DFT results

formula; symmetry; functional; remark; mixing energy relative to Ge3As2P and Ge3As2Sb in the C2/m structure [meV atom⁻¹]
Ge6As4SbP; Cm; PBEsol+D3(BJ); doubtful: it includes the strain energy of another functional's geometry; 7.485